Calculated properties

1. Al3BP2As2 (space group Pmm2, orthorhombic): DFT-LDA reciprocal of the direction-averaged inverse hole effective mass 0.294 m_0, polycrystalline shear modulus in the Voigt-Reuss-Hill approximation 51.70 GPa, polycrystalline Young's modulus (Hill) 131.2 GPa, ν_H 0.268, calculated Vickers hardness (empirical relation) 7.806 GPa